Simulation summary

Ca-Cu-Ga compound Ca₂Cu₃Ga (P6₃/mmc)
functional: HSE06
density of states within about 0.4 eV of the Fermi level: 0.343 states/eV per atom

Zr-Au-Zn compound Zr₂AuZn (I4/mmm), neutral vacancy on the Zn sublattice (V_Zn), calculated in a cell of 32 atoms
functional: r2SCAN
mean outward shift of the defect site's first shell of neighbours: -0.007 Å
largest shift of a host atom: 0.148 Å

Zn3HgSe4 (Cm)
functional: PBEsol
longitudinal speed of sound in a polycrystal: 3.831 km/s
transverse speed of sound in a polycrystal: 1.930 km/s
elastic Debye temperature: 223.8 K

Y-Au-Cu-In compound YAuCuIn (F4̄3m), (110) slab, 7.1 Å thick film
functional: r2SCAN
work function: 3.81 eV

hafnium silver sulfide HfAg₃S₄ (P4̄3m), vanadium substituting for Hf, 1 out of 4
functional: AM05
density of states within about 0.4 eV of the Fermi level: 0.590 states/eV per atom

strontium indium oxide Sr₉In₃O₂ (P3̄), Ga substituting for In (Ga_In) (site 1 of 2), 1 out of 9
functional: r2SCAN-L
density of states within about 0.4 eV of the Fermi level: 0.811 states/eV per atom

Nb-Co-Rh compound Nb₂CoRh (C2/m)
functional: SevenNet-l3i5 (machine-learned potential)
energy of formation: -0.22 eV per atom

(100)-oriented Sc₂Mn₂CSi₂ surface (I4/mmm), 9.4 Å thick film
functional: r2SCAN
net moment: 0.49 μB per atom

Zr₃Ti₃Ge₂P (P6̄2m), neutral vacancy on the Ge sublattice (V_Ge), calculated in a cell of 27 atoms
functional: HSE06
density of states within about 0.4 eV of the Fermi level: 0.394 states/eV per atom

strontium magnesium chromium nitride SrMg₂CrN₄ (Pmn2₁), S substituting for N (S_N) (site 1 of 3), 1 out of 16
functional: r2SCAN
net spin moment of the cell: 1 μB
largest spin moment on one atom: 0.785 μB

Fe-Co-Ga compound FeCo₅Ga₆ (Immm), (001) slab, 6.0 Å thick film
functional: r2SCAN
density of states within about 0.2 eV of the Fermi level: 0.608 states/eV per atom
largest spin moment on one atom: 2.908 μB

calcium manganese arsenide CaMn₂As₂ (P3̄m1), Bi substituting for As (Bi_As), 1 out of 12
functional: r2SCAN
net spin moment of the cell: 0.002 μB
largest spin moment on one atom: 4.261 μB

HgIn2PbI3Cl (Cm)
functional: PBEsol
volume: 33.3 Å³ per atom

Fe-Rh compound Fe₅Rh (C2/m), (100) slab, 17.2 Å thick film
functional: MGGAC
work function: 3.81 eV

Mg-Ti-Cu-In compound MgTiCu₄In₂ (P4/mmm), Pt substituting for Cu (Pt_Cu), 1 out of 16
functional: HSE06
density of states within about 0.4 eV of the Fermi level: 0.274 states/eV per atom

calcium zirconium oxide Ca₂ZrO₄ (Pbam), (100) slab, 5.7 Å thick film
functional: HSE06
ionization potential: 5.94 eV

TiIrGe (Pnma), (001) surface, 11.0 Å film
functional: mBEEF
density of states within about 0.2 eV of the Fermi level: 0.649 states/eV per atom

titanium vanadium carbide Ti₂VC (P6₃/mmc)
functional: HSE06
density of states within about 0.2 eV of the Fermi level: 0.710 states/eV per atom

hafnium zinc gallium nitride Hf₄ZnGaN₂ (P6̄m2), Co substituting for Zn (Co_Zn), 1 out of 4
functional: SevenNet-l3i5 (machine-learned potential)
substitution energy: 0.73 eV

Cr-Al compound CrAl (Pnma), neutral vacancy on the Cr sublattice (V_Cr) (next to 10 Al and 4 Cr), Al-rich case, periodic cell with 32 atoms
functional: mBEEF
remark: doubtful: it includes the strain energy of another functional's geometry
defect formation energy: 0.97 eV

lithium hafnium zirconium nitride Li₂Hf₃ZrN₆ (Cm)
functional: SCAN
remark: doubtful: it includes the strain energy of another functional's geometry
energy of mixing from LiHf2N3 and LiZr2N3 in the P-3m1 structure: 1.938 meV/atom

InN (F-43m), Nb substituting for In, 1 in 16
functional: MN15
remark: doubtful
net spin moment of the cell: 0.250 μB
largest spin moment on one atom: 0.016 μB

HfSn3S5Se3 (Cm), I substituting for Se (site 2 of 3), 1 in 6
functional: r2SCAN
lattice constant a: 12.90 Å
lattice constant b: 7.699 Å
lattice constant c: 7.481 Å
mean distance from the doped site to its 3 nearest neighbours: 3.022 Å
change in volume per atom: 2.308 %

Co-Pt-Ni compound CoPt₃Ni₃ (Cm)
functional: r2SCAN
theoretical band gap: 0.00 eV